Computed values

According to r²SCAN, the (150) surface of YFeSi2 in Cmcm has a surface energy of 1.24 J m⁻².
At the r2SCAN+rVV10 level, the (001) surface of CaScBi in I4/mmm shows a surface energy of 0.54 J m⁻².